Computed values

At the HSE06 level, ordered Zr<sub>0.25</sub>Hf<sub>0.75</sub>N (#139) (using the ZrTi<sub>3</sub>N<sub>4</sub> cell parameters) shows a computed energy band gap of 0.0 eV.